Simulation summary

formula; symmetry; case; functional; remark; result
sinoite (disilicon dinitride oxide); -; (O_{N}–O_{N}) defect complex, charge -2, atom: Si with 1 O at 1.67 Å and 2 N at 1.78 to 1.82 Å, 1.7 Å from the defect; HSE06 ΔSCF on r²SCAN geometries; "such values missed their lab check; the frozen core may make Si's shifts 10 to 20% too large"; Si 2p core-level shift (CLS) referenced to the ideal bulk crystal -2.97 eV
beta-trisilicon tetranitride; P6₃/m, No. 176; (Hf_{Si}–Vac_{N}) defect complex, charge +1, on the N site with 3 Si at 1.73 Å, atom: Si with 3 N at 1.71 to 1.78 Å, 1.8 Å from the defect; HSE06 ΔSCF on r²SCAN geometries; "such values missed their lab check; the frozen core may make Si's shifts 10 to 20% too large"; Si 2p core-level shift (CLS) referenced to the ideal bulk crystal 0.46 eV
SiO2 on Si(001) under 1.5% biaxial tension; -; "Si atom (bonded to 3 O at 1.64 to 1.65 Å and 1 Si at 2.43 Å; 1.3 Å into the amorphous SiO2 from the interface) in a stack"; r²SCAN ΔSCF on HSE06 geometries; "atoms' shifts narrowly missed their lab check; one small model of the interface; the frozen core made Si's shifts 12% too large in test molecules; includes this model's interface dipole"; Si 2p BE shift (reference: mean Si⁰ peak position inside the Si layer) 3.18 eV
diamond cubic Si; Fd-3m; In on Si's site next to Pt on Si's site, charge -1, atom: Si with 3 Si at 2.31 to 2.35 Å and 1 Pt at 2.32 Å, 2.3 Å from the defect; PBEsol ΔSCF on r²SCAN geometries; "such values missed their lab check; one k-point can split like atoms by about 0.3 eV; the frozen core may make Si's shifts 10 to 20% too large"; Si 2p core-level shift (CLS) referenced to the ideal bulk crystal -0.86 eV